Simulation summary

## dissociation of adsorbed C₂H₄ into CH₂CH* and H* on Si-terminated Mo₃Si(110)
rev-vdW-DF2 results
C-H distance in the transition state (breaking bond): 1.43 Å
magnitude of the transition state's imaginary frequency (rigid slab): 752 cm-1
net Bader charge on the adsorbate in the transition state: -1.00 e
zero-point correction to the forward barrier: -0.13 eV

## CHCHO(ads) → CHCO(ads) + H(ads) on the Mo(111) surface
rev-vdW-DF2 results
C-H distance in the transition state (breaking bond): 1.46 Å
magnitude of the transition state's imaginary frequency (rigid slab): 668 cm-1
net Bader charge on the adsorbate in the transition state: -1.73 e
zero-point correction to the forward barrier: -0.19 eV

## conversion of surface-bound cyclo[C(CHCH)CHCHCHCH] to cyclo[C(CHCH)CCHCHCH] by O adatoms, with OH* as co-product, on Rh(211)
rev-vdW-DF2 results
C-H distance in the transition state (breaking bond): 1.43 Å
H-O distance in the transition state (forming bond): 1.31 Å
magnitude of the transition state's imaginary frequency (rigid slab): 1654 cm-1
net Bader charge on the adsorbate in the transition state: -1.10 e
zero-point correction to the forward barrier: -0.21 eV

## CH₃N(C)CH₂CNCH(ads) → CH₃N(C)CH₂CNC(ads) + H(ads) on the Ni(111) surface
rev-vdW-DF2 results
C-H distance in the transition state (breaking bond): 1.70 Å
magnitude of the transition state's imaginary frequency (rigid slab): 729 cm-1
net Bader charge on the adsorbate in the transition state: -0.88 e
zero-point correction to the forward barrier: -0.12 eV

## CCH₂OH(ads) → CCHOH(ads) + H(ads) on the Ir(111) surface
rev-vdW-DF2 results
C-H distance in the transition state (breaking bond): 1.33 Å
magnitude of the transition state's imaginary frequency (rigid slab): 181 cm-1
net Bader charge on the adsorbate in the transition state: -0.19 e
zero-point correction to the forward barrier: -0.12 eV

## CH₃C(CH)CH₃(ads) → CH₃C(C)CH₃(ads) + H(ads) on the W(110) surface
rev-vdW-DF2 results
C-H distance in the transition state (breaking bond): 1.68 Å
magnitude of the transition state's imaginary frequency (rigid slab): 842 cm-1
net Bader charge on the adsorbate in the transition state: -1.06 e
zero-point correction to the forward barrier: -0.11 eV

## reaction dmap* → CH3N(CH3)CH2C(CH3)O* + H* on Ni/Si-terminated NiSi(111) precovered with 10.4 O per nm², 1.16 nm² cell, dmap: 1-dimethylamino-2-propoxide
rev-vdW-DF2 results
remark: the layer has a lower arrangement that the search missed; the surface itself rearranges; the layer rearranges into a lower form than its reference; the search may have missed a lower arrangement of the layer; may include a further rebuilding of the surface
C-H distance in the transition state (breaking bond): 2.18 Å
magnitude of the transition state's imaginary frequency (rigid slab): 424 cm-1
net Bader charge on the adsorbate in the transition state: -0.67 e

## the reaction Ru(CH2CHCHCH2)(PhEt)* → Ru(cyclo[C(CHCH3)CHCHCHCHCH])(CH2CHCHCH2)* + H* on Ru(0001) precovered with 10.1 H per nm², 1.59 nm² cell, PhEt: ethylbenzene
rev-vdW-DF2 results
remark: the search may have missed a lower arrangement of the layer
C-H distance in the transition state (breaking bond): 1.49 Å
magnitude of the transition state's imaginary frequency (rigid slab): 927 cm-1
net Bader charge on the adsorbate in the transition state: -0.37 e
zero-point correction to the forward barrier: -0.15 eV

## reaction Mo((CH3)3CN)2* → Mo(CH3C(CH2)(CH3)N)((CH3)3CN)* + H* on Si-terminated tetragonal MoSi2(112)
rev-vdW-DF2 results
C-H distance in the transition state (breaking bond): 1.51 Å
magnitude of the transition state's imaginary frequency (rigid slab): 1327 cm-1
net Bader charge on the adsorbate in the transition state: -1.16 e
zero-point correction to the forward barrier: -0.17 eV

## reaction Cu(dmap)* → Cu(CH3N(CH3)CH2C(CH3)O)* + H* on Al-terminated θ-CuAl2(001), dmap: 1-dimethylamino-2-propoxide
rev-vdW-DF2 results
remark: the barrier may be too low, as DFT didn't follow the whole path
C-H distance in the transition state (breaking bond): 2.14 Å
magnitude of the transition state's imaginary frequency (rigid slab): 241 cm-1
net Bader charge on the adsorbate in the transition state: -1.28 e
zero-point correction to the forward barrier: -0.23 eV

## surface reaction CH₃(a) → CH₂(a) + H(a) on the Si termination of TiSi(210) (unit cell axes b < c < a)
rev-vdW-DF2 results
C-H distance in the transition state (breaking bond): 1.71 Å
magnitude of the transition state's imaginary frequency (rigid slab): 1051 cm-1
net Bader charge on the adsorbate in the transition state: -1.11 e
zero-point correction to the forward barrier: -0.17 eV

## CH₃CH(a) → CH₂CH(a) + H(a) on CoSi₂(110)-Co/Si
rev-vdW-DF2 results
C-H distance in the transition state (breaking bond): 1.62 Å
magnitude of the transition state's imaginary frequency (rigid slab): 804 cm-1
net Bader charge on the adsorbate in the transition state: -0.87 e
zero-point correction to the forward barrier: -0.12 eV

## the reaction CH2CHCCH* → CH2CHCC* + H* on Cu(111)
rev-vdW-DF2 results
C-H distance in the transition state (breaking bond): 1.47 Å
magnitude of the transition state's imaginary frequency (rigid slab): 1042 cm-1
net Bader charge on the adsorbate in the transition state: -0.43 e
zero-point correction to the forward barrier: -0.20 eV

## reaction Ru(acac)* → Ru(CH3C(O)CC(CH3)O)* + H* on Al-terminated RuAl(100), acac: acetylacetonate
rev-vdW-DF2 results
remark: the barrier may be too low, as DFT didn't follow the whole path
C-H distance in the transition state (breaking bond): 1.79 Å
magnitude of the transition state's imaginary frequency (rigid slab): 866 cm-1
net Bader charge on the adsorbate in the transition state: -2.71 e
zero-point correction to the forward barrier: -0.17 eV

## decomposition of adsorbed C5H5 to adsorbed cyclo[CCHCHCHCH] and adsorbed H over Al/Rh-terminated RhAl(110)
rev-vdW-DF2 results
C-H distance in the transition state (breaking bond): 1.75 Å
magnitude of the transition state's imaginary frequency (rigid slab): 745 cm-1
net Bader charge on the adsorbate in the transition state: -0.71 e
zero-point correction to the forward barrier: -0.16 eV

## the reaction CH3N(CH)CH3* → CH3N(C)CH3* + H* on Al/Ni-terminated NiAl(110)
rev-vdW-DF2 results
C-H distance in the transition state (breaking bond): 1.54 Å
magnitude of the transition state's imaginary frequency (rigid slab): 695 cm-1
net Bader charge on the adsorbate in the transition state: -0.58 e
zero-point correction to the forward barrier: -0.15 eV

## dissociation of adsorbed CH₃CH₂CH₃ into CH₃CH₂CH₂* and H* on Al-terminated Al₃Ti(110)
rev-vdW-DF2 results
C-H distance in the transition state (breaking bond): 1.65 Å
magnitude of the transition state's imaginary frequency (rigid slab): 1212 cm-1
net Bader charge on the adsorbate in the transition state: -0.95 e
zero-point correction to the forward barrier: -0.18 eV

## CHNH₂(a) → CNH₂(a) + H(a) on CoAl(110)-Al/Co
rev-vdW-DF2 results
remark: the saddle is mainly another motion than the bond's breaking
C-H distance in the transition state (breaking bond): 1.15 Å
magnitude of the transition state's imaginary frequency (rigid slab): 223 cm-1
net Bader charge on the adsorbate in the transition state: -0.69 e
zero-point correction to the forward barrier: -0.07 eV

## Rh(CH₂CHCH₂)(CO)₂(ads) → Rh(CH₂CHCH)(CO)₂(ads) + H(ads) on Si-terminated RhSi(011) (MnP type, axes b < a < c)
rev-vdW-DF2 results
remark: a lower path, on which other bonds change too, may exist
C-H distance in the transition state (breaking bond): 1.58 Å
magnitude of the transition state's imaginary frequency (rigid slab): 952 cm-1
net Bader charge on the adsorbate in the transition state: -0.97 e
zero-point correction to the forward barrier: -0.22 eV

## CH₃CH(CH₃)CH₃(a) → CH₃CH(CH₂)CH₃(a) + H(a) on IrAl(110)-Al/Ir
rev-vdW-DF2 results
C-H distance in the transition state (breaking bond): 1.53 Å
magnitude of the transition state's imaginary frequency (rigid slab): 764 cm-1
net Bader charge on the adsorbate in the transition state: -0.05 e
zero-point correction to the forward barrier: -0.08 eV

## Co(CH₂CHCH₂)(CO)₃(ad) → Co(CH₂CHCH)(CO)₃(ad) + H(ad) on Co/Si-terminated CoSi(100) precovered with 14.1 × 10¹⁴ Si atoms/cm², 1.56 nm² surface supercell
rev-vdW-DF2 results
remark: the surface itself rearranges
C-H distance in the transition state (breaking bond): 1.42 Å
magnitude of the transition state's imaginary frequency (rigid slab): 613 cm-1
net Bader charge on the adsorbate in the transition state: -1.16 e

## the reaction Ti(C2H5)(CH3)Cl2* → Ti(C2H4)(CH3)Cl2* + H* on Al-terminated γ-TiAl(110)
rev-vdW-DF2 results
remark: further bonds break past the saddle
C-H distance in the transition state (breaking bond): 1.55 Å
magnitude of the transition state's imaginary frequency (rigid slab): 507 cm-1
net Bader charge on the adsorbate in the transition state: -1.53 e
zero-point correction to the forward barrier: -0.11 eV

## reaction CoCp2* → Co(cyclo[CCHCHCHCH])(Cp)* + H* on Co(0001)
rev-vdW-DF2 results
remark: it probably has a faster way to split
C-H distance in the transition state (breaking bond): 1.52 Å
magnitude of the transition state's imaginary frequency (rigid slab): 809 cm-1
net Bader charge on the adsorbate in the transition state: -0.01 e
zero-point correction to the forward barrier: -0.18 eV

## dissociation of adsorbed CH₂CHCC into CHCHCC* and H* on Al-terminated Al₃Ta(110)
rev-vdW-DF2 results
C-H distance in the transition state (breaking bond): 1.68 Å
magnitude of the transition state's imaginary frequency (rigid slab): 702 cm-1
net Bader charge on the adsorbate in the transition state: -2.87 e
zero-point correction to the forward barrier: -0.17 eV